DFT results

Within DFT-PBEsol, TiMoCo<sub>10</sub> (space group No. 148) is found to have an electronic DOS in a window of about ±0.4 eV centered on the Fermi energy of 1.263 states/eV per atom, a degree of spin polarisation around E<sub>F</sub> of -29.44 % and a largest atomic spin magnetic moment of 1.232 Bohr magnetons. BScN<sub>2</sub> (space group No. 164) was studied in rev-vdW-DF2 (remark: doubtful: the gap is so narrow that the bands may be inverted), where its electron effective mass m* equals 0.69 m0. InBi2Te4 (space group R-3m) (R-3m order with 20% unlike pairs) was studied in rev-vdW-DF2, where its mean atomic volume equals 33.6 A^3/atom. Within DFT-PBEsol, BaLaKS<sub>3</sub> (space group No. 63) (in the unit cell of BaLaAgS<sub>3</sub>) is found to have a theoretical energy gap of 1.11 eV.